Computed values

We ran r2SCAN on Sc2Rh5GaB2 (P4/mbm) and found that its Sc 3d projected DOS at the Fermi level (states/eV per Sc atom) is 0.28, its Rh 4d projected DOS at the Fermi level (states/eV per Rh atom) is 0.23, its Ga 4s projected DOS at the Fermi level (states/eV per Ga atom) is 0.009, its Ga 4p projected DOS at the Fermi level (states/eV per Ga atom) is 0.14 and its B 2p projected DOS at the Fermi level (states/eV per B atom) is 0.15.

We ran r²SCAN+rVV10 on BaAu2SiTe4 (I-42m) and found that its Ba 5d projected DOS at the Fermi level (states/eV per Ba atom) is 0.011, its Au 5d projected DOS at the Fermi level (states/eV per Au atom) is 0.028, its Si 3p projected DOS at the Fermi level (states/eV per Si atom) is 0.013, its Te 5s projected DOS at the Fermi level (states/eV per Te atom) is 0.006 and its Te 5p projected DOS at the Fermi level (states/eV per Te atom) is 0.050.

When Nb4Fe2C (Fd-3m) is calculated with r2SCAN, the Nb 4d projected DOS at the Fermi level (states/eV per Nb atom) is 0.62, the Fe 3d projected DOS at the Fermi level (states/eV per Fe atom) is 0.69 and the C 2p projected DOS at the Fermi level (states/eV per C atom) is 0.070.

When KScCu2P2 (P-3m1) is calculated with r2SCAN, the Sc 3d projected DOS at the Fermi level (states/eV per Sc atom) is 0.61, the Cu 3d projected DOS at the Fermi level (states/eV per Cu atom) is 0.045 and the P 3p projected DOS at the Fermi level (states/eV per P atom) is 0.11.

We ran r2SCAN on Hf2TiZn3 (P4/mmm) and found that its Hf 5d projected DOS at the Fermi level (states/eV per Hf atom) is 0.36, its Ti 3d projected DOS at the Fermi level (states/eV per Ti atom) is 0.53 and its Zn 3d projected DOS at the Fermi level (states/eV per Zn atom) is 0.007.

When YGaGe (I41md) is calculated with r2SCAN, the Y 4d projected DOS at the Fermi level (states/eV per Y atom) is 0.35, the Ga 4s projected DOS at the Fermi level (states/eV per Ga atom) is 0.087, the Ga 4p projected DOS at the Fermi level (states/eV per Ga atom) is 0.11, the Ge 4s projected DOS at the Fermi level (states/eV per Ge atom) is 0.075 and the Ge 4p projected DOS at the Fermi level (states/eV per Ge atom) is 0.091.

We ran r2SCAN on NiRh2Ir9 (P4/mmm) and found that its Ni 3d projected DOS at the Fermi level (states/eV per Ni atom) is 0.88, its Rh 4d projected DOS at the Fermi level (states/eV per Rh atom) is 0.91 and its Ir 5d projected DOS at the Fermi level (states/eV per Ir atom) is 0.96.

When MgAu3In (P21/m) is calculated with r2SCAN, the Au 5d projected DOS at the Fermi level (states/eV per Au atom) is 0.063, the In 5s projected DOS at the Fermi level (states/eV per In atom) is 0.11 and the In 5p projected DOS at the Fermi level (states/eV per In atom) is 0.45.

When Zn13Al16 (I-43m) is calculated with r2SCAN, the Zn 3d projected DOS at the Fermi level (states/eV per Zn atom) is 0.011 and the Al 3p projected DOS at the Fermi level (states/eV per Al atom) is 0.25.

When Sr2Ir2CuSi3 (Amm2) is calculated with r2SCAN, the Sr 4d projected DOS at the Fermi level (states/eV per Sr atom) is 0.48, the Ir 5d projected DOS at the Fermi level (states/eV per Ir atom) is 0.28, the Cu 3d projected DOS at the Fermi level (states/eV per Cu atom) is 0.12 and the Si 3p projected DOS at the Fermi level (states/eV per Si atom) is 0.40.

We ran r2SCAN on In7Ga2Sn2 (C2/m) and found that its In 5s projected DOS at the Fermi level (states/eV per In atom) is 0.11, its In 5p projected DOS at the Fermi level (states/eV per In atom) is 0.27, its Ga 4s projected DOS at the Fermi level (states/eV per Ga atom) is 0.11, its Ga 4p projected DOS at the Fermi level (states/eV per Ga atom) is 0.28, its Sn 5s projected DOS at the Fermi level (states/eV per Sn atom) is 0.079 and its Sn 5p projected DOS at the Fermi level (states/eV per Sn atom) is 0.37.

When MnFe2AlC (C2/m) is calculated with r2SCAN, the Mn 3d projected DOS at the Fermi level (states/eV per Mn atom) is 0.43, the Fe 3d projected DOS at the Fermi level (states/eV per Fe atom) is 0.43, the Al 3p projected DOS at the Fermi level (states/eV per Al atom) is 0.13 and the C 2p projected DOS at the Fermi level (states/eV per C atom) is 0.054.

When SrFeGe2 (P21/m) is calculated with r2SCAN, the Sr 4d projected DOS at the Fermi level (states/eV per Sr atom) is 0.22, the Fe 3d projected DOS at the Fermi level (states/eV per Fe atom) is 0.74, the Ge 4s projected DOS at the Fermi level (states/eV per Ge atom) is 0.020 and the Ge 4p projected DOS at the Fermi level (states/eV per Ge atom) is 0.22.

We ran r2SCAN on Mg2RhPd9 (P4/mmm) and found that its Rh 4d projected DOS at the Fermi level (states/eV per Rh atom) is 1.67 and its Pd 4d projected DOS at the Fermi level (states/eV per Pd atom) is 1.06.

When LaNiAl (Pnma) is calculated with r2SCAN, the La 5d projected DOS at the Fermi level (states/eV per La atom) is 0.39, the La 4f projected DOS at the Fermi level (states/eV per La atom) is 0.041, the Ni 3d projected DOS at the Fermi level (states/eV per Ni atom) is 0.18 and the Al 3p projected DOS at the Fermi level (states/eV per Al atom) is 0.18.

When Tb3WB7 (Cmcm) is calculated with r2SCAN, the Tb 5d projected DOS at the Fermi level (states/eV per Tb atom) is 0.22, the W 5d projected DOS at the Fermi level (states/eV per W atom) is 0.30 and the B 2p projected DOS at the Fermi level (states/eV per B atom) is 0.056.